[r2SCAN with spin–orbit coupling] AsBaF in Cmcm (remark: The undoped crystal's own electrons and holes change the coefficient by 10 μV/K or more up to 10²⁰ per cm³ at 300 K, up to 10²¹ at 600 K and up to 10²¹ at 900 K, and the second set's often at heavier doping and lower temperature too. Those values, of which some even have their sign reversed, hang on the overlap, and on giving electrons and holes the same relaxation time. r2SCAN can close a real gap. HSE06 gives these bands no gap): undoped Seebeck coefficient at room temperature = -2 uV/K, undoped Seebeck coefficient at 600 K = 0 uV/K, undoped Seebeck coefficient at 900 K = 1 uV/K
[HSE06 with spin–orbit coupling] cubic double perovskite MgO6Sr2Te, electron carriers: Seebeck coefficient (1e+18 cm⁻³ doping, 600 K) = -460 uV/K, Seebeck coefficient (1e+19 cm⁻³ doping, 600 K) = -266 uV/K, Seebeck coefficient (1e+20 cm⁻³ doping, 600 K) = -102 uV/K
[r²SCAN] S2ScTl in P6_3/mmc: centroid of the Tl-projected phonon DOS = 43 cm^-1, centroid of the Sc-projected phonon DOS = 201 cm^-1, centroid of the S-projected phonon DOS = 218 cm^-1
[r²SCAN] Ga2Ge2O7 in P2_1/c: shortest Ge–O distance = 1.72 angstrom, shortest Ga–O distance = 1.82 angstrom